Calculated properties

compound & space group & functional & result \\
\hline
Zr₄NbFe₅ & P4/mmm & r²SCAN & highest spin moment in any atom-centred sphere 1.68 μ_B \\
SrAg₂NpBr₈ & P1̄ & r2SCAN+U & highest spin moment in any atom-centred sphere 3.00 μ_B \\
HfTi₄Bi & C2/m & r²SCAN & highest spin moment in any atom-centred sphere 0.83 μ_B \\
V₄C₂SbAs & P6̄m2 & r²SCAN & highest spin moment in any atom-centred sphere 0.66 μ_B \\
Pu2C3-type Gd₂C₃ & - & r²SCAN & highest spin moment in any atom-centred sphere 7.02 μ_B; splitting between spin-up and spin-down bands averaged over the top 1 eV of filled states 0.020 eV; mean spin splitting ⟨ΔEs⟩ of the empty bands (lowest 1 eV) 0.025 eV; highest degree of spin polarisation of an electric current 0.0 %; energy by which the best altermagnetic configuration is favored over the best non-altermagnetic one 15 meV per magnetic atom \\
NaLi₃MnH₆ & R3̄m & r²SCAN & highest spin moment in any atom-centred sphere 0.76 μ_B \\
CePd₂Sn₂ & P2₁/m & r²SCAN & highest spin moment in any atom-centred sphere 1.04 μ_B \\
MnCuZnGa & Pmmm & r²SCAN & highest spin moment in any atom-centred sphere 3.48 μ_B \\
Cs₇Cu₆F₁₉ & P2₁/c & r2SCAN+U & highest spin moment in any atom-centred sphere 0.78 μ_B; energy by which the best altermagnetic configuration is favored over the best non-altermagnetic one -0.8 meV per magnetic atom \\
BaSr₂NbO₅ & Immm & r²SCAN & highest spin moment in any atom-centred sphere 0.35 μ_B \\
CrAlB₄ & Immm & r²SCAN & highest spin moment in any atom-centred sphere 2.12 μ_B \\
MgMn₆P₄ & P6̄m2 & r²SCAN & highest spin moment in any atom-centred sphere 2.78 μ_B \\
SrMg₂MnSe₄ & Cmcm & r²SCAN & highest spin moment in any atom-centred sphere 4.09 μ_B \\
BiCrTe2 & R-3m & r2SCAN+rVV10 & highest spin moment in any atom-centred sphere 3.04 μ_B \\
ScCo4P2 & P42/mnm & r²SCAN & highest spin moment in any atom-centred sphere 1.08 μ_B; splitting between spin-up and spin-down bands averaged over the top 1 eV of filled states 0.019 eV; mean spin splitting ⟨ΔEs⟩ of the empty bands (lowest 1 eV) 0.028 eV; highest degree of spin polarisation of an electric current 0.0 %; energy by which the best altermagnetic configuration is favored over the best non-altermagnetic one 17 meV per magnetic atom \\
GdBe₁₃ & Fm3̄c & r²SCAN & highest spin moment in any atom-centred sphere 7.09 μ_B \\